Simulation summary

## tetragonal ordered Hf₀.₅Ti₀.₅VGe (I4mm, no. 107)
DFT (r2SCAN) results
average QTAIM atomic volume of Hf: 14.9 Å^3
average QTAIM atomic volume of Ti: 11.6 Å^3
average QTAIM atomic volume of V: 12.5 Å^3
average QTAIM atomic volume of Ge: 21.9 Å^3

## monoclinic La₃Pd₂Sn₄ intermetallic (C2/m, no. 12)
DFT (r2SCAN) results
reflectance at 450 nm: 42 %
reflectance at 550 nm: 43 %
reflectance at 633 nm: 46 %
reflectance at 650 nm: 47 %

## tetragonal Pd₈Ag intermetallic (I4/mmm, no. 139)
DFT (r2SCAN) results
electric field gradient Vzz at Ag: -0.39 ×10²¹ V/m²
ηQ(Ag): 0.00

## Au4ZnIn (P21/m)
DFT (r2SCAN) results
density of states at the Fermi level with spin-orbit coupling: 0.33 per eV per atom

## tetragonal Ba₂IrPd₃Sb₄ (barium iridium palladium antimonide) (P-4m2, no. 115)
DFT (r2SCAN) results
absorption cross section per unit volume of a small sphere in water from 400 to 700 nm: 25 μm²/μm³
absorption cross section per unit volume of a small sphere in water from 700 to 1350 nm: 7.6 μm²/μm³

## tetragonal BiGe₅Te₄ (I4/mmm, no. 139)
r2SCAN+rVV10 results
density of states at the Fermi level: 0.23 per eV per atom

## rhombohedral Ti₂Cr₃Co intermetallic (R-3m, no. 166)
DFT (r2SCAN) results
ΔHf: 0.03 eV per atom

## trigonal AgWSbO₆ (P-31c, no. 163), Mössbauer signal from 121Sb nuclei
DFT (r2SCAN) results
isomeric shift of Sb referred to InSb: 7.58 mm/s
Mössbauer quadrupole coupling of antimony: -0.79 mm/s
electric field gradient Vzz at Sb: 1.79 ×10²¹ V/m²
ηQ(Sb): 0.00

## tetragonal Zn₂AsI (I-42d, no. 122)
r2SCAN + SOC results
ΔSO: 0.51 eV
spin splitting ΔEVB: 0.00 meV
spin splitting of the conduction band: 0.00 meV

## orthorhombic Rb₂CaPbSb₂ (rubidium calcium lead antimonide) (Ibam, no. 72)
r2SCAN+rVV10 results
shortest Ca–Sb bond length: 3.15 Å
shortest Pb–Sb bond length: 3.24 Å
shortest Rb–Sb bond length: 3.73 Å

## Pb2P3O10 (Cm)
DFT (r2SCAN) results
mass density: 5.55 g/cm3

## monoclinic Co₄AmO₈ (cobalt americium oxide) (C2/m, no. 12)
r2SCAN+U results
magnetic moment at the Am site: 4.89 Bohr magnetons

## orthorhombic TaVB₄ (tantalum vanadium boride) (Immm, no. 71)
DFT (r2SCAN) results
ΔHf: -0.72 eV per atom

## MgAu8In2 (Immm)
DFT (r2SCAN) results
unscreened plasma frequency: 6.57 eV
RMS Fermi velocity: 9.97 ×10⁵ m/s
ρ0 × λ: 11.9 ×10⁻¹⁶ Ω m²
minimum plasma energy ħω_p: 5.97 eV
Drude plasma energy (maximum over directions): 7.05 eV
resistivity scaling figure of merit ρλ for the best axis: 11.0 ×10⁻¹⁶ Ω m²

## cubic Ba₃Rh₄In₄ intermetallic (I-43m, no. 217)
DFT (r2SCAN) results
second-order elastic constant C11: 98.3 GPa
second-order elastic constant C12: 56.8 GPa
second-order elastic constant C44: 31.5 GPa

## orthorhombic CaY₂Se₄ (calcium yttrium selenide) (Pnma, no. 62)
hybrid DFT (HSE06) results
computed band gap Eg: 1.94 eV

## chalcopyrite AgInSe₂
r2SCAN+rVV10 results
splitting of the top two valence bands: 0.10 eV

## tetragonal GdFe₄Al₈ intermetallic (I4/mmm, no. 139)
DFT (r2SCAN) results
remark: metallic, and in good metals electrons carry most of the heat
B/G: 1.32
longitudinal wave velocity: 6.76 km s⁻¹
vt: 4.14 km s⁻¹
average sound velocity: 4.57 km s⁻¹
Debye temperature TD: 556 K
lower limit of lattice thermal conductivity: 1.4 W/m·K

## orthorhombic Sr₃Pt₂Si₂ (strontium platinum silicide) (Immm, no. 71)
DFT (r2SCAN) results
electric field gradient Vzz at Si: -1.17 ×10²¹ V/m²
ηQ(Si): 0.80

## Sr3Ca2Cu (Immm)
DFT (r2SCAN) results
ΔHf: 0.04 eV per atom

## orthorhombic Sr₆Zn₅Ga intermetallic (Cmmm, no. 65)
DFT (r2SCAN) results
per-atom electron population of the occupied Zn(3d) states: 10
zinc 3d band centre (filled states only, Fermi level at zero): -7.20 eV
per-atom electron population of the occupied Ga(4s) states: 1.7
gallium 4s band centre (filled states only, Fermi level at zero): -5.59 eV
per-atom electron population of the occupied Ga(4p) states: 3.3
gallium 4p band centre (filled states only, Fermi level at zero): -0.94 eV

## triclinic C₁₆H₂₀CoO₁₀ (P-1, no. 2)
r2SCAN+rVV10 results
mass density: 1.81 g/cm3

## triclinic Na₆GaAs₃ (sodium gallium arsenide) (P-1, no. 2)
hybrid DFT (HSE06) results
computed band gap Eg: 1.33 eV

## orthorhombic SrAg₂F₄ (strontium silver fluoride) (Cmmm, no. 65)
DFT (r2SCAN) results
ΔHf: -2.40 eV per atom